DFT results

When the (11-20) surface of B2NP (R3m) (5.8 Å film) is calculated with PW91, the ionization potential is 5.30 eV.
When a 2D sheet of WS2 is calculated with LDA, the ionization potential is 5.93 eV.
When a 2D sheet of CdI2-type HfS2 (2-layer) is calculated with PBE, the ionization potential is 6.37 eV.
We ran PBEsol on a (100) surface slab of CsHF2 (around 9 Å in thickness, indices relative to the ordered structure's axes) and found that its ionization potential is 7.46 eV.
We ran r2SCAN on a (010)-oriented Bi2Sb2SeTe5 surface (Cm) (8.6-Å-thick slab) and found that its ionization potential is 4.94 eV.
When a (11-20)-oriented SnGe3 surface (R3m) (H-passivated thin film, t = 8.5 Å) is calculated with PBE, the ionization potential is 4.51 eV.
When a (11-20) surface slab of Ga3Al2Sb5 (approximately 9 Å thick, {110} in cubic notation, with phosphorus replacing the outermost antimony) is calculated with PW91, the ionization potential is 4.93 eV.
When a (001) surface slab of TiO2 (thickness ≈ 14 Å) is calculated with HSE06, the ionization potential is 7.60 eV.
When a 2D sheet of MgSn5O6 is calculated with PBEsol (remark: doubtful), the ionization potential is 5.40 eV.
We ran r2SCAN on a 2D sheet of massicot (PbO) (2-layer) and found that its ionization potential is 4.91 eV.
We ran r2SCAN on the (100) surface of Ga5As2Sb3 (Imm2) (6.3 Å film) and found that its ionization potential is 5.00 eV.
We ran LDA on a sheet of GeSb2STe3 (R3m) (2 layers) (remark: doubtful) and found that its ionization potential is 4.86 eV.
When a (010)-oriented InGa2N3 surface (Imm2) (20.0-Å-thick slab) is calculated with PBE, the ionization potential is 5.81 eV.
When a (11-20)-oriented NaBiSeTe surface (R3m) (6.5-Å-thick slab) is calculated with LAK, the ionization potential is 4.78 eV.
We ran PBEsol on the (0001) surface of hexagonal La2O3 (P-3m1) (18.1 Å film) and found that its ionization potential is 5.52 eV.
We ran vdW-DF-cx on a 2D sheet of GeBiSbTe4 (R3m) (1L) (remark: doubtful) and found that its ionization potential is 5.22 eV.